Computed values

LAK ΔSCF on r2SCAN geometries predicts that a Zn atom (neighbours O at 1.94, 1.96 and 2.01 Å; H at 1.66 Å; nearest metal Zn at 2.58 Å; 1.66 Å from the defect) at interstitial H (charge -1; as H on metal; nearest metals Zn at 1.7 Å, Zn at 1.7 Å, Zn at 2.6 Å, Zn at 2.7 Å and Zn at 2.9 Å) in amorphous oxide of In and Zn in the atomic ratio 1:2 (remark: not checked against measurements; a learned potential made the glass; usually not the lowest form at this charge; includes a lasting rearrangement of the glass; without the cell's charged background, about 0.2 eV higher per unit of positive charge) has a Zn 2p core-level shift (CLS) from the mean Zn binding energy in the pristine film of 0.08 eV.
LAK ΔSCF on r2SCAN geometries predicts that a Zn atom (neighbours O at 1.91, 1.92, 1.99 and 2.13 Å; nearest metal Zn at 2.77 Å; 3.87 Å from the defect) at an O vacancy (charge +2; the missing O was bonded to 3 Ga; nearest metals Ga at 1.8 Å, Ga at 2.2 Å, Ga at 2.5 Å, Zn at 2.9 Å and Zn at 3.8 Å) in amorphous oxide of Ga and Zn in the atomic ratio 1:1 (remark: not checked against measurements; a learned potential made the glass; includes a lasting rearrangement of the glass; without the cell's charged background, about 0.2 eV higher per unit of positive charge) has a Zn 2p core-level shift (CLS) from the mean Zn binding energy in the pristine film of 0.30 eV.
r2SCAN ΔSCF gives a Zn atom (neighbours O at 1.95, 2.00, 2.14 and 2.19 Å; H at 1.65 Å; nearest metal Zn at 2.79 Å; 1.65 Å from the defect) at interstitial H (charge -1; as H on metal; nearest metals Zn at 1.7 Å, Zn at 1.8 Å, Zn at 2.4 Å, Zn at 3.0 Å and Zn at 3.3 Å) in amorphous In-Zn oxide (In:Zn = 1:3) (remark: not checked against measurements; a learned potential made the glass; it may ionize in a larger cell; usually not the lowest form at this charge; without the cell's charged background, about 0.2 eV higher per unit of positive charge) a Zn 2p core-level shift (CLS) from the mean Zn binding energy in the pristine film of -0.73 eV.
HSE06 ΔSCF on r2SCAN geometries gives a Zn atom (neighbours O at 1.88, 1.92, 2.12 and 2.16 Å; nearest metal Ga at 3.04 Å; 2.79 Å from the defect) at interstitial H (charge +1; as a hydroxyl; nearest metals In at 2.5 Å, Zn at 2.5 Å, Zn at 2.8 Å, In at 2.9 Å and In at 3.0 Å) in amorphous In-Ga-Zn-O (In:Ga:Zn = 3:2:1) (remark: not checked against measurements; a learned potential made the glass; without the cell's charged background, about 0.2 eV higher per unit of positive charge) a Zn 2p core-level shift (CLS) from the mean Zn binding energy in the pristine film of 0.36 eV.
LAK ΔSCF on r2SCAN geometries predicts that a Zn atom (with a share of the trapped electrons; neighbours O at 1.92, 2.03 and 2.11 Å; nearest metal In at 2.49 Å; 4.28 Å from the defect) at interstitial H (charge -1; as a hydroxyl; nearest metals In at 2.3 Å, In at 2.5 Å, Zn at 2.5 Å, Zn at 2.6 Å and Zn at 2.7 Å) in amorphous In-Ga-Zn-O (In:Ga:Zn = 2:1:3) (remark: not checked against measurements; a learned potential made the glass; metals trap two of the electrons, and in HSE06 such forms are almost never as stable as charge +1; without the cell's charged background, about 0.2 eV higher per unit of positive charge) has a Zn 2p core-level shift (CLS) from the mean Zn binding energy in the pristine film of -0.12 eV.
HSE06 ΔSCF on r2SCAN geometries gives a Zn atom (neighbours O at 1.93, 1.95 and 2.07 Å; H at 1.68 Å; nearest metal Ga at 3.03 Å; 1.68 Å from the defect) at an O vacancy holding one H (charge -1; as H on metal; the missing O was bonded to 2 In, 1 Ga and 1 Zn; nearest metals In at 1.7 Å, Ga at 1.8 Å, Zn at 2.3 Å, In at 2.5 Å and Zn at 3.8 Å) in amorphous In-Ga-Zn-O (In:Ga:Zn = 4:1:1) (remark: not checked against measurements; a learned potential made the glass; metals trap two of the electrons, and in HSE06 such forms are almost never as stable as charge +1; without the cell's charged background, about 0.2 eV higher per unit of positive charge) a Zn 2p core-level shift (CLS) from the mean Zn binding energy in the pristine film of -0.35 eV.
LAK ΔSCF on r2SCAN geometries gives a Zn atom (neighbours O at 1.93, 1.96, 2.17 and 2.38 Å; H at 1.66 Å; nearest metal In at 2.65 Å; 1.66 Å from the defect) at an O vacancy with one H 3.0 Å away (charge -1; as H on metal; the missing O was bonded to 1 In, 1 Ga and 1 Zn; the metals nearest to the vacant site are Zn at 1.6 Å, In at 2.0 Å, Ga at 2.5 Å, Zn at 3.1 Å and Zn at 3.5 Å) in amorphous InGaZnO<sub>4</sub> quenched at 270 K/ps (remark: not checked against measurements; a learned potential made the glass; it may ionize in a larger cell; metals trap two of the electrons, and in HSE06 such forms are almost never as stable as charge +1; includes a lasting rearrangement of the glass; without the cell's charged background, about 0.2 eV higher per unit of positive charge) a Zn 2p core-level shift (CLS) from the mean Zn binding energy in the pristine film of 0.25 eV.
HSE06 ΔSCF on r2SCAN geometries gives a Zn atom (neighbours O at 1.88, 1.97, 2.05, 2.08 and 2.50 Å; nearest metal In at 2.91 Å) in amorphous In-Ga-Zn oxide (In:Ga:Zn = 2:3:1) (defect-free, quenched sample 4) (remark: not checked against measurements; a learned potential made the glass) a Zn 2p core-level shift (CLS) from the mean Zn binding energy in the pristine film of 0.20 eV.
HSE06 ΔSCF on r2SCAN geometries gives a Zn atom (with a share of the trapped electrons; neighbours O at 1.94, 2.07 and 2.16 Å; nearest metal Zn at 2.45 Å; 4.13 Å from the defect) at interstitial H (charge -1; as a hydroxyl; nearest metals Zn at 2.5 Å, Zn at 2.6 Å, Zn at 2.7 Å, Zn at 2.8 Å and Zn at 2.9 Å) in amorphous oxide of Ga and Zn in the atomic ratio 1:5 (remark: not checked against measurements; a learned potential made the glass; metals trap two of the electrons, and in HSE06 such forms are almost never as stable as charge +1; includes a lasting rearrangement of the glass; without the cell's charged background, about 0.2 eV higher per unit of positive charge) a Zn 2p core-level shift (CLS) from the mean Zn binding energy in the pristine film of 0.05 eV.
LAK ΔSCF on r2SCAN geometries predicts that a Zn atom (with a share of the trapped electrons; neighbours O at 1.94, 2.12 and 2.13 Å; nearest metal Ga at 2.39 Å; 4.01 Å from the defect) at interstitial H (charge -1; as a hydroxyl; nearest metals Ga at 2.5 Å, Zn at 2.5 Å, Ga at 2.5 Å, Ga at 2.7 Å and Ga at 2.8 Å) in amorphous Ga-Zn oxide (Ga:Zn = 2:1) (remark: not checked against measurements; a learned potential made the glass; metals trap two of the electrons; without the cell's charged background, about 0.2 eV higher per unit of positive charge) has a Zn 2p core-level shift (CLS) from the mean Zn binding energy in the pristine film of 0.31 eV.
r2SCAN ΔSCF predicts that a Zn atom (neighbours O at 1.93, 1.95, 1.97 and 2.06 Å; nearest metal Zn at 2.98 Å; 2.24 Å from the defect) at an O vacancy (charge +2; the missing O was bonded to 1 Ga and 3 Zn; nearest metals Ga at 1.8 Å, Zn at 2.2 Å, Zn at 2.3 Å, Zn at 2.3 Å and Zn at 3.1 Å) in amorphous oxide of Ga and Zn in the atomic ratio 1:2 (remark: not checked against measurements; a learned potential made the glass; without the cell's charged background, about 0.2 eV higher per unit of positive charge) has a Zn 2p core-level shift (CLS) from the mean Zn binding energy in the pristine film of 0.51 eV.
LAK ΔSCF on r2SCAN geometries predicts that a Zn atom (neighbours O at 1.98, 2.00 and 2.02 Å; H at 1.65 Å; nearest metal Ga at 2.94 Å; 1.65 Å from the defect) at an O vacancy holding one H (charge +1; as H on metal; the missing O was bonded to 1 Ga and 3 Zn; nearest metals Zn at 2.0 Å, Zn at 2.2 Å, Ga at 2.3 Å, Zn at 2.7 Å and Zn at 3.3 Å) in amorphous In-Ga-Zn-O (In:Ga:Zn = 2:1:2) (remark: not checked against measurements; a learned potential made the glass; without the cell's charged background, about 0.2 eV higher per unit of positive charge) has a Zn 2p core-level shift (CLS) from the mean Zn binding energy in the pristine film of 0.10 eV.
HSE06 ΔSCF on r2SCAN geometries predicts that the metal atom (of those within 4 Å) whose 1s level changes most at interstitial H (charge +1) in amorphous In-Ga-Zn-O (In:Ga:Zn = 1:3:6) (remark: not checked against measurements; a learned potential made the glass; without the cell's charged background, about 0.2 eV higher per unit of positive charge; some sites aren't minima in HSE06; some sites include a lasting rearrangement of the glass) has a Zn 2p ⟨ΔE<sub>b</sub>⟩ over 22 Zn sites (zero at the mean Zn binding energy of the film without defects) of 0.33 eV, a Zn 2p XPS binding-energy shift from the element's average in the defect-free film (lowest of 22 sites occupied by Zn) of -0.35 eV, a Zn 2p BE shift vs. the defect-free film's Zn mean (highest of 22 sites occupied by Zn) of 1.22 eV, a Zn 2p core-level shift (CLS) averaged over the 4 sites with 3 O as bonded neighbours and referenced to the mean Zn binding energy in the defect-free film of 0.72 eV, a Zn 2p core-level shift (CLS) averaged over the 15 sites with 4 O as bonded neighbours and referenced to the mean Zn binding energy in the defect-free film of 0.29 eV and a Zn 2p core-level shift (CLS) averaged over the 3 sites with 5 O as bonded neighbours and referenced to the mean Zn binding energy in the defect-free film of -0.03 eV.
r2SCAN ΔSCF predicts that a Zn atom (neighbours O at 1.92, 1.94, 2.00 and 2.07 Å; nearest metal Zn at 2.95 Å) in amorphous oxide of In and Zn in the atomic ratio 2:1 (undefected host, quenched structure no. 3) (remark: not checked against measurements; a learned potential made the glass) has a Zn 2p core-level shift (CLS) from the mean Zn binding energy in the pristine film of 0.14 eV.